Computed values

At the transition-state theory on optB88-vdW//r2SCAN+rVV10 (no better than guessing on published processes) level, the initial uptake of tricarbonyl(trimethylenemethane)ruthenium after the inhibitor benzenethiol (100 Pa; a full layer wherever it stays) on clean TiN(100) versus amorphous SiO2 with a surface OH density of 4.1 per nm² (P_prec = 10 Pa) (remark: r2SCAN+rVV10 missed its lab check on sticking probabilities; first steps on ideal surfaces, not a film's selectivity; one patch of a glass that a learned potential made; the limits are for a further step that takes 1 s or no time; the reference surface relaxed to a lower form; the slab has a lower form; this approach missed its lab check on selectivity; uptake on TiN(100) is rough) shows a lower limit of log10 of the uptake rate on TiN(100) over that on SiO2 (150 °C) of -11.4, a lower limit of log10 of the uptake rate on TiN(100) over that on SiO2 (250 °C) of -9.5, a lower limit of log10 of the uptake rate on TiN(100) over that on SiO2 (350 °C) of -8.1, a upper limit of log10 of the uptake rate on TiN(100) over that on SiO2 (150 °C) of -8.6, a upper limit of log10 of the uptake rate on TiN(100) over that on SiO2 (250 °C) of -5.0 and a upper limit of log10 of the uptake rate on TiN(100) over that on SiO2 (350 °C) of -2.2.